Simulation summary

With r2SCAN+D3(BJ)-ATM, we obtain for V_Zn^0 (next to 12 Zn) in cubic Zn7Rh (Fm-3m) (32-site supercell) a density of states N(E) averaged over approximately E_F ± 0.4 eV of 0.341 states/eV per atom.

With r2SCAN meta-GGA, we obtain for triclinic PtBa6As2 (P-1) a density of states N(E) averaged over approximately E_F ± 0.4 eV of 0.641 states/eV per atom.

With DFT (PBEsol), we obtain for a neutral Pd vacancy in Ba4PtPd2 (I-42d) (28-atom cell) a density of states N(E) averaged over approximately E_F ± 0.4 eV of 0.560 states/eV per atom.

Calculations on Pd_Ti (11-fold site) in omega-Ti (1/36 substitution) with r2SCAN+rVV10 yield a density of states N(E) averaged over approximately E_F ± 0.4 eV of 1.077 states/eV per atom.

Calculations on orthorhombic Ga4AgIr3Sr2 (C222) with SOGGA yield a density of states N(E) averaged over approximately E_F ± 0.4 eV of 0.466 states/eV per atom.

With MS-PBEl, we obtain for Cu_i^0 in tetragonal AlCuCa (I4/mmm) (30-site supercell) a density of states N(E) averaged over approximately E_F ± 0.4 eV of 0.355 states/eV per atom.

Calculations on Pb_Sn in orthorhombic SnGaIr2Sr (Cmme) (1/6 substitution) with vdW-DF yield a density of states N(E) averaged over approximately E_F ± 0.4 eV of 0.440 states/eV per atom.

Calculations on Li_Hf in B1 HfN (12.5% Li doping) with BLYP yield a density of states N(E) averaged over approximately E_F ± 0.4 eV of 0.217 states/eV per atom.

Calculations on hexagonal Ga6Pt3NiLa (P-6m2) with HSE06 hybrid DFT yield a density of states N(E) averaged over approximately E_F ± 0.4 eV of 0.295 states/eV per atom.

With r2SCAN meta-GGA, we obtain for tetragonal BiIn4Ag15 (P4/mmm) (remark: doubtful) a density of states N(E) averaged over approximately E_F ± 0.4 eV of 0.304 states/eV per atom.

Calculations on Mg substituting for Ge in Mn2CoGe (F-43m) (1 in 8) with DFT (PBEsol) (remark: doubtful) yield a density of states N(E) averaged over approximately E_F ± 0.4 eV of 0.759 states/eV per atom, a spin polarisation of the electronic states near the Fermi level of 57.56 %, a total spin magnetic moment of the cell of 22 Bohr magnetons and a highest spin moment of any atom of 2.652 Bohr magnetons.

Calculations on V_Ta^0 (site 2 of 3) in cubic ordered Ta0.4375Nb0.5625 (Pm-3m) (32-site supercell) with HSE06 hybrid DFT yield a density of states N(E) averaged over approximately E_F ± 0.4 eV of 0.969 states/eV per atom.

Calculations on a neutral Ta vacancy in TaSn2S4Se2 (P-3m1) (36-atom cell) with rVV10 yield a density of states N(E) averaged over approximately E_F ± 0.4 eV of 0.320 states/eV per atom.

Calculations on Pt substituting for Rh in RhPd2Cu5 (Fmmm) (1 in 4) with DFT (PBEsol) yield a density of states N(E) averaged over approximately E_F ± 0.4 eV of 0.892 states/eV per atom.

With r2SCAN+rVV10, we obtain for Co_Pt in cubic GaIn8Pt3 (Pm-3m) (1/6 substitution) a density of states N(E) averaged over approximately E_F ± 0.4 eV of 0.378 states/eV per atom.

With N12, we obtain for Ti3Sn (Pm-3m) a density of states N(E) averaged over approximately E_F ± 0.4 eV of 1.535 states/eV per atom.